First-principles data

When the formation of atomic silicon and hexafluoroacetylacetonate from SiOC(CF3)(CHC(CF3)(O)) on Rh(111) (all species adsorbed) (hfac: hexafluoroacetylacetonate) is calculated with RPBE//rev-vdW-DF2 (remark: not checked against measurements), the reaction energy (each species adsorbed separately) is 0.35 eV.
We ran r2SCAN+rVV10 on the reaction [C5H8O2]H* + RuO4 → [C5H8O2]ORuO2(OH)* at a full inhibitor layer of pivalic acid (bound by tBuCOOH → C5H9O2* + ½ H2; 3.9 per nm²) on clean TiN(100) (slab cell with a surface area of 1.78 nm²) (remark: not checked against measurements; the reference layer relaxed to a lower form) and found that its reaction energy (from the separated reactants to the adsorbed products) is -1.15 eV.
When the reaction GeH3* → GeH2* + H* (decomposition of an adsorbed fragment; the group's H moves to a surface Si atom that is three or more bonds from its site, and its Ge atom bonds to a surface Si atom that is bonded to its site) at the two atoms of one dimer (Si-GeH3 and Si-H) on otherwise clean Si(001)-2×1 with its in-plane lattice constant strained by −1.5% (lateral cell area of 2.29 nm²) is calculated with HSE06-D3(BJ)//r2SCAN+rVV10 (remark: not checked against measurements; a bare dimer is flat rather than buckled in some state; its electronic state is in doubt), the reaction energy (to the product, at the best site found) is -0.74 eV.
We ran r2SCAN+rVV10 on the reaction N-H* + HfCl4 → N-HfCl3* + HCl at a full inhibitor layer of trichloro(propyl)silane (bound by Si(nPr)Cl3 + H* → SiC3H7Cl2* + HCl; 2.6 per nm²) on a-Si3N4 with 4.3 NH2/nm² and 4.3 NH/nm² (slab cell with a surface area of 1.16 nm²) (remark: not checked against measurements; its edge-sharing tetrahedra may be unusually reactive; one patch of a glass that a learned potential made; the slab has a lower form) and found that its reaction energy (from the separated reactants to the adsorbed products) is 0.51 eV and its reaction energy (from the separated reactants to the separated products) is 0.76 eV.
When the reaction [C2H3O2]* + Ru(EtCp)(NC4H4) → EtCp* + [C2H3O2]Ru(NC4H4) (Ru(EtCp)(NC4H4) = (ethylcyclopentadienyl)(pyrrolyl)ruthenium) at a full inhibitor layer of acetic acid (bound by AcOH + OH* → C2H3O2* + H2O; 0.7 per nm²) on methylated amorphous SiO2 (a model of SiOCH), with 2.8 Si-CH3 and 1.4 OH per nm² (1.45 nm² cell) is calculated with optB88-vdW//r2SCAN+rVV10 (remark: not checked against measurements; one patch of a glass that a learned potential made; the slab may have a lower form), the reaction energy (from the separated reactants to the separated products) is 2.55 eV.
When the reaction cyclo[CH2CH2CH2CHCH]* → cyclo[CH2CH2CHCHCH]* + H* on Al/Sc-terminated Al3Sc(111) is calculated with r2SCAN+rVV10//rev-vdW-DF2 (remark: not checked against measurements), the reaction energy (each species adsorbed separately) is 0.22 eV.
We ran r2SCAN+rVV10 on the etch step *RuO + *Cl → RuOCl(g) (the Ru is an adatom, and takes Cl from the terrace) on Ru(0001) with 1.0 Cl per nm² on its terrace (1.01 nm² cell) (remark: not checked against measurements; a structure isn't fully relaxed) and found that its reaction energy (to the adsorbed product in its lowest form found) is -0.08 eV.
We ran optB88-vdW//rev-vdW-DF2 on the reaction Cu(hfac)(cod)* → Cu(cod)* + hfac* on Cu(111) (cod: 1,5-cyclooctadiene, hfac: hexafluoroacetylacetonate) (remark: this method puts whole depositions too far uphill) and found that its reaction energy (each species adsorbed separately) is 0.00 eV.
We ran rev-vdW-DF2 on TiI2_ads → TiI_ads + I_ads on aluminum-terminated Al3Ti(110) (remark: this method puts whole depositions too far uphill) and found that its reaction energy (each species adsorbed separately) is 0.56 eV.
When the reaction Ir(Me-amd)(CO)2* + O* → Ir(CO)2* + CH3NC(CH3)(O)NCH3* on Ir(111) (Me-amd: N,N'-dimethylacetamidinate) is calculated with optB88-vdW//rev-vdW-DF2 (remark: this method puts whole depositions too far uphill), the reaction energy (each species adsorbed separately) is 0.77 eV.
When the reaction [C4H9S]* + HfCl4 → Cl* + [C4H9S]HfCl3 at a full inhibitor layer of butanethiol (bound by BuSH → C4H9S* + ½ H2; 6.1 per nm²), less one molecule per cell, on bare Co(0001) (1.47 nm² cell) is calculated with rev-vdW-DF2//r2SCAN+rVV10 (remark: not checked against measurements; the separated products may be too high), the reaction energy (from the separated reactants to the separated products) is 1.43 eV.
We ran RPBE//rev-vdW-DF2 on the reaction cyclo[C(CH2CH3)(SiCl2)CHCHCHCH]* → cyclo[C(CH2CH3)(SiCl)CHCHCHCH]* + Cl* on Si-terminated IrSi(011) (axes b < a < c) (remark: not checked against measurements) and found that its reaction energy (each species adsorbed separately) is -0.21 eV.
We ran rev-vdW-DF2//r2SCAN+rVV10 on the reaction HfCl4 → HfCl3* + Cl* at a full inhibitor layer of (dimethylamino)trimethylsilane (bound by SiMe3(NMe2) → SiC5H14N* + ½ H2; 1.8 per nm²) on clean platinum (111) surface (slab cell with a surface area of 1.67 nm²) (remark: not checked against measurements; the inhibitors move aside, over an unknown barrier) and found that its reaction energy (from the separated reactants to the adsorbed products) is -0.82 eV.
When C6H6* dissociation to cyclo[CCHCHCHCHCH]* and H* over Ni(111) is calculated with r2SCAN+rVV10//rev-vdW-DF2 (remark: not checked against measurements), the reaction energy (each species adsorbed separately) is 0.71 eV.
When the reaction MoCl5 → MoCl4* + Cl* at a full inhibitor layer of trichloro(propyl)silane (bound by Si(nPr)Cl3 + H* → SiC3H7Cl2* + HCl; 2.7 per nm²) on amorphous Al2O3 surface with an OH density of 7.2 nm⁻² (slab cell with a surface area of 1.11 nm²) is calculated with r2SCAN+rVV10 (remark: not checked against measurements; in the adsorbed product the ligand only bridges to the surface; one patch of a glass that a learned potential made; the slab has a lower form), the reaction energy (from the separated reactants to the adsorbed products) is 0.43 eV.
When the reaction SiI3OH* → SiI2OH* + I* on Si-terminated tetragonal MoSi2(112) is calculated with rev-vdW-DF2 (remark: not checked against measurements), the reaction energy (each species adsorbed separately) is -1.59 eV.
We ran r2SCAN+rVV10//rev-vdW-DF2 on CH3Cl_ads → CH3_ads + Cl_ads on silicon-terminated TaSi2(10-12) (remark: not checked against measurements) and found that its reaction energy (each species adsorbed separately) is -2.08 eV.
When the reaction MoO(PhEt)* → MoO* + PhEt* on Mo(111) (PhEt: ethylbenzene) is calculated with r2SCAN+rVV10//rev-vdW-DF2 (remark: this method puts whole depositions too far uphill), the reaction energy (each species adsorbed separately) is 0.27 eV.
We ran RPBE//rev-vdW-DF2 on Al(N(CH3)2)F2* decomposition to Al(N(CH3)2)F* + F* over the Al/Rh-terminated (110) surface of RhAl (remark: this method puts whole depositions too far uphill) and found that its reaction energy (each species adsorbed separately) is 0.50 eV.
When the reaction NH2* + O* → NH* + OH* on Al-terminated γ-TiAl(110) is calculated with r2SCAN+rVV10//rev-vdW-DF2 (remark: not checked against measurements; the slab's lower magnetic state isn't used), the reaction energy (each species adsorbed separately) is 0.73 eV.
We ran r2SCAN+rVV10 on the reaction HfI4 → HfI3* + I* at a full inhibitor layer of butylphosphonic acid (bound by BuPO3H2 → PC4H10O3* + ½ H2; 5.4 per nm²), less one molecule per cell, on clean tungsten (110) surface (slab cell with a surface area of 1.48 nm²) (remark: not checked against measurements; the inhibitors move aside, over an unknown barrier; the reference layer relaxed to a lower form) and found that its reaction energy (from the separated reactants to the adsorbed products) is 0.41 eV.
When the reaction O-H* + APTES → O-Si(OEt)2(C3H8N)* + EtOH (APTES = (3-aminopropyl)triethoxysilane) on amorphous HfO2 surface with an OH density of 6.7 nm⁻² (slab cell with a surface area of 1.19 nm²) is calculated with ωB97M-V//r2SCAN+rVV10 (remark: not checked against measurements; one patch of a glass that a learned potential made), the reaction energy (from the separated reactants to the adsorbed products) is -2.37 eV, the reaction energy (from the separated reactants to the separated products) is -1.70 eV and the desorption energy of the gaseous product is 0.68 eV.
When the reaction Al(C2H5)3Cl* + CoCl* → Al(C2H5)2Cl* + Co(C2H5)Cl* on the Al/Co-terminated CoAl(110) surface is calculated with rev-vdW-DF2 (remark: this method puts whole depositions too far uphill; the program warned about an electronic state), the reaction energy (each species adsorbed separately) is -0.34 eV.
When the reaction SiI3OC(CH3)(CHC(CH3)(O))* → SiI2OC(CH3)(CHC(CH3)(O))* + I* on Co/Si-terminated CoSi(100) is calculated with optB88-vdW//rev-vdW-DF2 (remark: not checked against measurements; a lower, chelated state may have been missed; an adsorbate has partly split), the reaction energy (each species adsorbed separately) is -1.55 eV.